DFT results

According to SCAN, La3LuO9Sc2 in P3m1, No. 156 (-2% biaxial strain in the (0001) plane) has a calculated E_gap of 3.33 eV.
At the MACE-MPA-0 (machine-learned potential) level, Co2Cu4Ni5 in Cm, No. 8 shows an atomic volume of 11.3 A^3/atom.
At the r²SCAN level, Mg4NSb2 in I4/mmm, No. 139 shows an elastic constant C33 of 124.4 GPa, an elastic constant C44 of 13.33 GPa, a Poisson's ratio from the Hill-averaged bulk and shear moduli of 0.341, a longitudinal wave speed c_L in a polycrystal of 4.802 km/s, a v_t (polycrystal) of 2.361 km/s and a Debye temperature from elastic constants of 294.2 K.
At the SCAN+rVV10 level, Mn2Ti in Fd-3m, No. 227 (spins up-up-down-down) shows an electronic DOS in a window of about ±0.2 eV centered on the Fermi energy of 0.750 states/eV per atom and a largest local spin magnetic moment μ_spin of 1.718 Bohr magnetons.
At the vdW-DF2 level, Li3CrH6 in C2/m (remark: doubtful) shows a hole conductivity effective mass (directional harmonic mean) of 6.475 m_e.
At the PET-OMAD-S (machine-learned potential) level, C5Nb3W2 in R-3m, No. 166 (remark: without LO-TO splitting) shows a highest phonon wavenumber at q = 0 (without LO–TO splitting) of 692 cm^-1.
According to SG4, Cd2GeP4Sn in Fmm2, No. 42 has an E − E(I-4 ordering) of 39.82 meV/atom.
According to r²SCAN, InSn2Zn2 in I4/mmm, No. 139 has an E_f of 0.15 eV/atom.